Calculations on the TiMgN2 (11-20) surface (space group R-3m) (4.5 Å thick) with HSE yield a mean NN distance of 2.013 Å, a vertical distance between the film's topmost and bottommost nuclei of 2.993 Å and a minimum interatomic distance of 1.935 Å.

Calculations on the InSc3N4 (001) surface (space group Pmmn) (12.7 Å thick) with r²SCAN yield a mean NN distance of 2.213 Å, a vertical distance between the film's topmost and bottommost nuclei of 11.06 Å and a minimum interatomic distance of 2.140 Å.

With GGA-PBEsol, we obtain for a (010)-cut slab of Zn3Au2Y3 (around 10 Å in thickness, indices relative to the ordered structure's axes, outermost Y exchanged for Gd) a mean NN distance of 2.735 Å, a thickness between the outermost atoms of 8.352 Å and a minimum distance d_min from a substitution site to any atom in the rest of the slab of 2.992 Å.

Calculations on the TlSbO4 (100) surface (space group Cmmm) (13.7 Å thick) with GGA-PBEsol yield a mean NN distance of 2.024 Å, a vertical distance between the film's topmost and bottommost nuclei of 13.43 Å and a minimum interatomic distance of 1.916 Å.

With r²SCAN, we obtain for the AlCu11 (10-10) surface (space group P-62m) (7.6 Å thick) a mean NN distance of 2.456 Å, a vertical distance between the film's topmost and bottommost nuclei of 6.202 Å and a minimum interatomic distance of 2.439 Å.

Calculations on the Zn3S2Se (10-10) surface (space group P31m) (11.5 Å thick) with HSE yield a mean NN distance of 2.329 Å, a vertical distance between the film's topmost and bottommost nuclei of 10.25 Å and a minimum interatomic distance of 2.259 Å.

Calculations on the Sm2S3 (001) surface (space group Pnma) (7.5 Å thick) with GGA-PBEsol yield a mean NN distance of 2.704 Å, a vertical distance between the film's topmost and bottommost nuclei of 5.866 Å and a minimum interatomic distance of 2.656 Å.

Calculations on a (110) film of VIrCuGa (about 10 Å thick, with Mn for the outermost Cu) with GGA-PBEsol (remark: doubtful) yield a mean NN distance of 2.472 Å, a thickness between the outermost atoms of 8.902 Å and a minimum distance d_min from a substitution site to any atom in the rest of the slab of 2.366 Å.